| compound | space group | system | theory | remark | result | measured |
|---|---|---|---|---|---|---|
| Sn3V2O8 | - | two-dimensional crystal, +1.2% biaxial strain in its plane | revPBE | - | harmonic average of the effective mass of holes over crystal directions 1.586 m_0; strain energy per atom 0.484 meV atom⁻¹; mean in-plane 2D stress (positive = tensile) 0.255 N/m | - |
| zinc-blende CdS | F-43m | +3% biaxial strain in the (111) plane | TPSS | - | harmonic average of the effective mass of holes over crystal directions 0.376 m_0; strain energy per atom 13.23 meV atom⁻¹; average in-plane stress (tensile positive) 2.649 GPa | unstrained CdS (wurtzite, P63mc): hole mass = 0.8 m_e |
| Zr3Ge3N8 | C2 | +1% biaxial strain in the (100) plane, other dimensions held | LDA | - | harmonic average of the effective mass of holes over crystal directions 1.009 m_0 | - |
| ordered WS0.75Se1.25 | Cm | +1.5% biaxial strain in the (100) plane, other dimensions held | PBE+D3(BJ) | - | harmonic average of the effective mass of holes over crystal directions 0.696 m_0; strain energy per atom 6.514 meV atom⁻¹; average in-plane stress (tensile positive) 3.683 GPa | - |
| ordered Sn0.5Si0.5O2 | C2221 | - | PBE | - | harmonic average of the effective mass of holes over crystal directions 4.090 m_0; Voigt–Reuss–Hill shear modulus 17.27 GPa; aggregate Young's modulus Y (VRH) 36.35 GPa; polycrystalline longitudinal elastic wave velocity v_l 3.307 km/s; v_t (polycrystal) 2.273 km/s | - |
| pyrochlore Pb2Ta2O7 | Fd-3m | at 12 GPa | r2SCAN | - | harmonic average of the effective mass of holes over crystal directions 1.959 m_0 | - |
| PbZnSe2 | P63mc | - | PBE | - | harmonic average of the effective mass of holes over crystal directions 0.759 m_0 | - |
| As2SeS2 | - | two-dimensional crystal | BLYP | doubtful | harmonic average of the effective mass of holes over crystal directions 1.222 m_0 | - |
| ordered PbS0.5Se0.5 | - | two-dimensional crystal, +2% biaxial strain in its plane | PBE | doubtful | harmonic average of the effective mass of holes over crystal directions 0.328 m_0 | - |
| La2GeSiO7 | Cm | - | WC | doubtful | harmonic average of the effective mass of holes over crystal directions 1.512 m_0 | - |
| ordered Ta0.5Nb0.5N | C2 | -1.2% uniaxial strain along [100] | LDA | - | harmonic average of the effective mass of holes over crystal directions 0.788 m_0 | - |
| polar orthorhombic HfO2 | Pca21 | +2% biaxial strain in the (001) plane | PBE | - | harmonic average of the effective mass of holes over crystal directions 1.984 m_0; average in-plane stress (tensile positive) 7.349 GPa | - |
| Sc2AlPAs2 | P-6m2 | - | PBEsol | doubtful: the gap is so narrow that the bands may be inverted | harmonic average of the effective mass of holes over crystal directions 0.456 m_0 | - |
| monoclinic In2Ge2O7 | - | - | PBE | - | harmonic average of the effective mass of holes over crystal directions 1.313 m_0 | - |
| ordered LiCl0.8Br0.2 | I4/mmm | at 8 GPa | PBEsol | - | harmonic average of the effective mass of holes over crystal directions 0.794 m_0 | - |
| ordered In0.5Al1.5O3 | Pm | - | PBE | - | harmonic average of the effective mass of holes over crystal directions 2.993 m_0 | - |
| SiO2 | P1 | -3.6% biaxial strain in the (001) plane | PBEsol | doubtful | harmonic average of the effective mass of holes over crystal directions 5.091 m_0 | - |
| TiSnS4 | P-3m1 | on the lattice of HfSnS4 | LDA (VWN) | - | harmonic average of the effective mass of holes over crystal directions 0.828 m_0 | - |
| MnNiF4 | Cmmm | - | PBE+U | doubtful | harmonic average of the effective mass of holes over crystal directions 3.247 m_0 | - |
| BaSrTi2O6 | Cm | - | WC | doubtful | harmonic average of the effective mass of holes over crystal directions 1.146 m_0 | - |
| AlB3N4 | Pmm2 | - | GFN1-xTB (tight binding) | doubtful: it relaxed to a cell whose proportions differ from the given one's by over 8% | harmonic average of the effective mass of holes over crystal directions 1.355 m_0 | - |
| ordered Sr0.5Ca0.5O | R-3m | -1.2% uniaxial strain along [0001] | r2SCAN | - | harmonic average of the effective mass of holes over crystal directions 0.887 m_0; strain energy per atom 1.136 meV atom⁻¹; uniaxial tensile stress (negative in compression) -1.949 GPa | - |
| HfZrSn2S8 | - | sheet | LDA | - | harmonic average of the effective mass of holes over crystal directions 0.345 m_0 | - |
| Al3PAs2 | Imm2 | - | TPSS | - | harmonic average of the effective mass of holes over crystal directions 0.330 m_0 | - |